Crystal, Symmetry, Case, Functional, Result
CrSrKO3, "Cmce, no. 64", -, PBE+U, maximum site-projected spin moment 2.810 Bohr magnetons
Al2NiNb, "I-4m2, no. 119", constrained to the NbRuAl2 lattice, DFT (PBEsol), total magnetic moment per atom 0.00 μB/atom